{"compound": "Al2NiO5", "space_group": "P2_1/m", "method": "r²SCAN+U", "mass density [g cm⁻³]": 4.08, "E_hull (compound itself excluded from the hull) [meV per atom]": 92}